Calculated properties

| formula | symmetry | system | theory | average outward relaxation of the first-neighbor shell around the defect [Å] | maximum displacement of a host atom from its unrelaxed position [Å] |
|---|---|---|---|---|---|
| IrRuY4 | C2/c, monoclinic | neutral Y vacancy (12-fold site), 24-atom cell | r2SCAN meta-GGA | -0.019 | 1.254 |